DFT results

AlHfBO5 [C2/c]; r²SCAN; volume 8.9 Å³/atom